With DFT-PBEsol, we obtain for tetragonal Cu2SrSi2 (space group I4/mmm) an E_f of -0.4 eV atom⁻¹.

Calculations on monoclinic ordered Sc2S2Te0.5Se0.5 (space group C2/m) with DFT (r2SCAN) yield an E_f of -2.0 eV atom⁻¹.

With DFT-PBEsol, we obtain for tetragonal ordered Sr0.5Ca0.5RuGe (space group P4mm) an E_f of -0.5 eV atom⁻¹.

Calculations on Ca2H2BrI (space group P4mm) with PET-MAD-S 1.6+D3(BJ) (machine-learned potential) yield an E_f of -1.5 eV atom⁻¹.

Calculations on hexagonal InVTiC (space group P-6m2) with DFT (LDA) yield an E_f of -0.6 eV atom⁻¹.

With DFT-PBEsol, we obtain for monoclinic BiCdS2I (space group C2/m) an E_f of -0.6 eV atom⁻¹.

With hybrid DFT (HSE06), we obtain for cubic In4As3Bi (space group P-43m) (remark: doubtful: it includes the strain energy of another functional's geometry) an E_f of -0.3 eV atom⁻¹.

With TM, we obtain for tetragonal NiYP2 (space group I-4m2) an E_f of -1.1 eV atom⁻¹.

With PBEsol+D3(BJ), we obtain for tetragonal CsHI2 (space group I4/mcm) an E_f of -1.3 eV atom⁻¹.

With PET-OMAD-S+D3(BJ) (machine-learned potential), we obtain for rhombohedral Al4MgAs4Se (space group R3m) an E_f of -0.5 eV atom⁻¹.

Calculations on orthorhombic Pd5V (space group Cmmm) with hybrid DFT (HSE06) yield an E_f of -0.4 eV atom⁻¹.

With PET-OMAD-S (machine-learned potential), we obtain for rhombohedral SnAlW3Nb3 (space group R3) an E_f of 0.0 eV atom⁻¹.